Calculated properties

GAM gives Ga1 Li1 Mn2 O6 (R3, no. 146) a largest on-site spin moment of 3.085 Bohr magnetons.